FeIr3Zn2 [Cmmm] by r²SCAN → EFG asymmetry (Fe) 0.21
monoclinic AuNiLa4 [P2_1/m] by r²SCAN → EFG asymmetry (Ni) 0.42, main component Vzz of the EFG tensor at Au 24.6 ×10²¹ V/m², EFG asymmetry (Au) 0.57
Au14GeSb [Amm2] by r²SCAN → EFG asymmetry (Ge) 0.10
tetragonal IrMnLaGe2 [I-4m2] by r²SCAN → EFG asymmetry (Mn) 0.39